Compound, Case, Method, Remark, Bader charge of the attacked Ta [e], Bader charge of the leaving O [e]
amorphous Ta2O5, "reaction Ta-O + HBr → Ta-Br + H-O of one molecule with one Ta-O bond, at one 1.89 Å bond picked for a low transition state, with the attacked Ta bonded to 5 O, and the leaving O to 2 Ta at an angle of 160° to the bond, before the molecule comes", r2SCAN+rVV10, a learned potential made the glass, 2.93, -1.16